First-principles data

La$_8$GeBi$_3$Te$_4$ in R$\bar{3}$m, #166 by r2SCAN+rVV10 -> reflectivity at 450 nm 34 %, reflectivity at 550 nm 33 %, reflectivity at 633 nm 32 %, reflectivity at 650 nm 31 %
strontium manganese copper arsenide SrMnCuAs$_2$ in I$\bar{4}$m2, #119 by DFT-r2SCAN -> total magnetic moment per atom 0.80 μ_B/atom
Ti2VAu in P42/mmc by DFT-r2SCAN -> slope of ln(magnetic moment) vs. ln(volume) 2.01, bulk modulus of elasticity 146 GPa
lanthanum gold zinc silicide La$_3$Au$_2$Zn$_2$Si$_4$ in Immm, #71 by DFT-r2SCAN -> La 5d orbital occupancy per atom 2.2, occupied La 5d band centre relative to E$_F$ -2.76 eV, La 4f orbital occupancy per atom 0.2, occupied La 4f band centre relative to E$_F$ -2.10 eV, Au 5d orbital occupancy per atom 9.5, occupied Au 5d band centre relative to E$_F$ -5.63 eV
cesium cadmium indium iodide CsCdInI$_4$ in P2$_1$/m, #11 by r2SCAN+rVV10 -> zz component of the Cs electric-field-gradient tensor in its principal axis system -2.10 ×10²¹ V/m², EFG asymmetry (Cs) 0.76, absolute value of eQV_zz/h at the cesium nucleus 0.174 MHz, highest-frequency Cs NQR line 0.035 MHz, zz component of the Cd electric-field-gradient tensor in its principal axis system -3.01 ×10²¹ V/m², EFG asymmetry (Cd) 0.25
Ti$_2$Rh$_2$In$_3$ intermetallic in R$\bar{3}$m, #166 by DFT-r2SCAN -> interband ε$_2$ averaged over 800–2500 nm 24
C17H14NOP in P-1 by r2SCAN+rVV10 -> conduction-band density-of-states effective mass 6.1 m₀, conduction band effective density of states N$_c$ at room temperature 3.8e+20 cm⁻³, energy separation between the two lowest conduction bands 0.18 eV, hole mass 6.6 m₀, m$_h$* (DOS) 8.4 m₀, 300 K effective density of valence-band states N$_V$ 6.1e+20 cm⁻³
silver gold antimonide Ag$_5$Au$_6$Sb in Immm, #71 by DFT-r2SCAN -> ρλ product along the least favorable axis 17.6 ×10⁻¹⁶ Ω m²